First-principles data

low-cristobalite SiO2(101) (single-silanol coverage: 4.9 nm⁻²), band of the bend of OH bonded to Si (mixed with the Si-O stretch of OH bonded to Si; motion of the slab's own bonds; the 3rd highest in wavenumber of 3 such; one mode per cell) at the reacting site after the step O-H* + HfCp(NMe2)3 → O-Hf(C5H5)(NMe2)2* + HNMe2, computational cell 1.6 nm² in area | r²SCAN+rVV10 (remark: the product may have lower forms) | portion of the band attributable to the stated motion 53 %